At the level of a mean-field microkinetic model on optB88-vdW//rev-vdW-DF2 (worse than guessing on published processes), SiH4-based thermal ALD of rhodium on Rh(100) from the acetylacetonate precursor Rh(C2H4)2(acac) (doses: 10 Pa for 2 s then 100 Pa for 10 s, with 5 s purges, acac: acetylacetonate) (remark: this model missed its lab check; the model has no sink for the precursor's carbon, so any that stays limits growth; no growth of Rh, with solid Si favoured; that may be false, as this functional puts deposition too far uphill) shows a net Rh gain per ALD cycle at a substrate temperature of 100 °C of 0.00 atoms/nm², a net Rh gain per ALD cycle at a substrate temperature of 200 °C of 0.00 atoms/nm², a net Rh gain per ALD cycle at a substrate temperature of 300 °C of 0.00 atoms/nm² and a net Rh gain per ALD cycle at a substrate temperature of 400 °C of 0.00 atoms/nm². According to a mean-field microkinetic model on RPBE//rev-vdW-DF2 (worse than guessing on published processes), RhSi growth on the Si-terminated (011) surface of MnP-type RhSi (lattice parameters b < a < c) by thermal ALD with RhH(PF3)4 first and Si3H8 second (doses: 10 Pa for 2 s then 100 Pa for 10 s, with 5 s purges) (remark: this model missed its lab check; growth from the precursor alone may be false; no growth of RhSi; that may be false, as this functional puts deposition too far uphill) has a net Rh gain per ALD cycle at a substrate temperature of 300 °C of 0.00 atoms/nm² and a net Si gain per ALD cycle at a substrate temperature of 300 °C of 0.00 atoms/nm².